Simulation summary

We ran r²SCAN on HSE06 geometries on the Ti_Zr–C_O pair in monoclinic ZrO2 (charge +1, spin 1/2, on the O site with 3 Zr at a mean 2.09 Å, about C1 symmetry, nucleus: Zr with 6 O at 2.04 to 2.28 Å and 1 C at 2.69 Å, 2.69 Å from the atom with the most spin) (remark: hardly checked against measurements for such a metal; this charge is never the stable one; the isotropic part lacks core polarization; in a test radical the isotropic part was over 25% off the all-electron value) and found that its anisotropic component (A∥ − A_iso)/2 of the ⁹¹Zr hyperfine tensor is -1.88 MHz.